compound; case; functional; remark; transition level above valence band of Al0.25Ga0.75As (-2/-3) [eV]; transition level below conduction band of Al0.25Ga0.75As (-2/-3) [eV]
As vacancy near the heterointerface of Al₀.₂₅Ga₀.₇₅As grown pseudomorphically on GaAs(001); 0.7 Å into the GaAs from interface 1, at a site bonded to 4 Ga; HSE06; "one site in one model; a metastable level; the defect moves or rebonds away from this site; not converged with the cell's size; this method missed its lab check"; 0.87; 0.71